Calculated properties

We ran r2SCAN+rVV10 on K2BeSe2 [Ibam] (remark: without LO-TO splitting) and found that its highest zone-center phonon frequency is 485 cm-1.
We ran HSE06 hybrid DFT on SiTeO4 [Pnma] (remark: without LO-TO splitting) and found that its highest zone-center phonon frequency is 1040 cm-1.
When TlAgCdSe2 [I-4m2] is calculated with r2SCAN+rVV10 (remark: without LO-TO splitting), the highest zone-center phonon frequency is 167 cm-1.
When cubic antiperovskite BiCa3N is calculated with r2SCAN meta-GGA (remark: without LO-TO splitting), the highest zone-center phonon frequency is 306 cm-1.